1. Zr (P63/mmc, #194), bismuth impurity atoms dissolved: PBEsol on r2SCAN geometries (remark: the same calculation in r2SCAN missed its lab check on differences between solutes) equilibrium activation energy of diffusion by vacancies, from its most stable site 2.69 eV
2. P adsorbed on Si/Ti-terminated Ti5Si3(0001), phosphorus coverage of 2.1 nm⁻², most stable position: rev-vdW-DF2 vibrational frequency of P in the fixed host (lowest of three modes) 165 cm⁻¹, vibrational frequency of P in the fixed host (middle of three modes) 297 cm⁻¹, vibrational frequency of P in the fixed host (highest of three modes) 314 cm⁻¹
3. the gas-phase abstraction Rh(Me-amd)(CO)2 + NH2 → Rh(CH3NC(CH2)NCH3)(CO)2 + NH3, Me-amd: N,N'-dimethylacetamidinate: ωB97X-D3(BJ) reaction entropy at 298 K and 1 bar -4.2 J/(mol K), zero-point contribution to the reaction enthalpy 4.3 kJ/mol
4. InAl3As4 (P-43m), interstitial F, an ordered alloy: r2SCAN with HSE06 band edges (remark: a lower state may be missing) highest stable charge 1 e, lowest stable charge -1 e
5. fluorinated monoclinic HfO2(-111) surface (18.3 F/nm²), Cl atom (bonded to Zr, and to Hf of the surface) of intact adsorbed ZrCl4, adsorbate coverage of 0.76 per nm²: HSE06 ΔSCF on r2SCAN+rVV10 geometries (remark: not checked against measurements; the surface is metastable, as it has a lower form; partly dissociated, with a bond stretched by over 18%) core-level Cl 2p3/2 binding-energy shift (relative to Cl bonded to Zr in gaseous ZrCl4) -1.20 eV
6. rutile GeO2 (P42/mnm), Rh on Ge's site, in its lowest form at each charge: r²SCAN (remark: the supercell may bias an open shell's anisotropy; not checked against measurements) lowest principal value of the elastic dipole (positive if it expands the crystal) (charge +1, Fermi level at the valence band top) 4.0 eV, middle principal value of the elastic dipole (positive if it expands the crystal) (charge +1, Fermi level at the valence band top) 5.8 eV, highest principal value of the elastic dipole (positive if it expands the crystal) (charge +1, Fermi level at the valence band top) 10.1 eV
7. WSSe/WSSe bilayer whose lower layer has its S side up and upper layer its S side down (Se-W-S then S-W-Se from the bottom), sliding from AbA BcB to AbA CaC, +2% in-plane biaxial strain, sites labeled bottom to top, uppercase for anions and lowercase for cations: r2SCAN+rVV10 (remark: not checked against measurements) sliding barrier per area 1.730 meV/Å², peak interlayer shear stress 460 MPa, 2D elastic constant C11 of one layer 125.6 N/m, 2D elastic constant C12 of one layer 26.7 N/m
8. HfF4(-111), reaction Hf* + 4 F* + 3 HNMe2(g) → Hf vacancy + HfF(NMe2)3(g) + 3 HF(g) at a top Hf atom (originally bonded to 6 F), 1.78 nm² supercell: ωB97M-V//r2SCAN+rVV10 (remark: r2SCAN+rVV10 missed its lab check on which materials etch) overall reaction energy per atom removed 6.38 eV